MgCd2Zn2Te5 (magnesium cadmium zinc telluride) in I-4m2, tetragonal by PET-MAD-S 1.6 (machine-learned potential) -> V/N 32 Å3/atom